a single Cr adatom on Ag(100)
functional: r2SCAN+rVV10
adatom–Ag bond length (shortest) at the most stable site: 2.74 Å
height h at the preferred adsorption site, above the top atom of the clean surface: 1.80 Å
Bader charge at the lowest-energy site: 0.50 e
Hirshfeld spin moment (absolute value) of the adsorbed atom at its global-minimum adsorption site: 4.69 Bohr magnetons